First-principles data

rev-vdW-DF2 predicts that Me2NSiH3 on a clean Ni(111) surface (coverage 1.20 per nm², reacted: split into SiC2H8N (on Ni) and H (on Ni), 1 Si-H bond opened) has a minimum Si-Ni distance between adsorbate Si and surface Ni of 2.20 Å. rev-vdW-DF2 gives cyclo[C(CH2CH3)(SiI2)CHCHCHCH] adsorbed on Ni/Si-terminated NiSi(010) (axes b < a < c) (remark: some starts fell apart, so it may be short-lived) a nearest surface Ni distance from adsorbate Si of 2.25 Å, a minimum Si-Si bond length between adsorbate and surface of 2.81 Å, a nearest surface Ni distance from adsorbate I of 2.67 Å, a nearest surface Ni distance from adsorbate C of 2.19 Å, a nearest surface Si distance from adsorbate C of 1.94 Å and a longest C-C bond length in the adsorbate of 1.57 Å. r2SCAN+rVV10 predicts that SiCl2 adsorbed on bare NiAl(110) (coverage 1.08 per nm², intact) has a minimum Si-Ni distance between adsorbate Si and surface Ni of 2.24 Å and a largest change in Si-Cl bond length on adsorption of 0.011 Å. rev-vdW-DF2 gives SiH3SiH2SiH2 adsorbed on Ni-terminated δ-Ni2Si(100) (axes b < a < c) (remark: an adsorbate has partly split) a nearest surface Ni distance from adsorbate Si of 2.25 Å, a minimum Si-Si bond length between adsorbate and surface of 2.77 Å, a nearest surface Ni distance from adsorbate H of 1.54 Å, a length of the longest Si-H bond within the adsorbed species of 1.80 Å and a longest Si-Si bond length in the adsorbate of 2.93 Å. rev-vdW-DF2 gives SiH<sub>2</sub> on Si-terminated NiSi<sub>2</sub>(111) a nearest surface Ni distance from adsorbate Si of 2.37 Å, a minimum Si-Si bond length between adsorbate and surface of 2.45 Å and a length of the longest Si-H bond within the adsorbed species of 1.50 Å.